First-principles data

We ran ωB97X-D3(BJ) on the transition state of the gas-phase oxidative addition Pt(CH2CHCH2)2 + HBr → PtH(CH2CHCH2)2Br (singlet path) and found that its length of the breaking Br–H bond is 1.93 Å, its breaking-bond Br-H MBO is 0.32, its length of the developing platinum–bromine bond is 2.71 Å, its Mayer's bond order for the nascent platinum-bromine bond is 0.44, its length of the developing platinum–hydrogen bond is 1.60 Å and its Mayer's bond order for the nascent platinum-hydrogen bond is 0.57.
When the transition state of the gas-phase oxidative addition WCp2 + HBr → WHCp2Br (singlet path) is calculated with ωB97X-D3(BJ), the length of the breaking Br–H bond is 1.44 Å, the breaking-bond Br-H MBO is 0.89, the length of the developing tungsten–bromine bond is 2.68 Å, the Mayer's bond order for the nascent tungsten-bromine bond is 0.46, the length of the developing tungsten–hydrogen bond is 2.76 Å and the Mayer's bond order for the nascent tungsten-hydrogen bond is 0.06.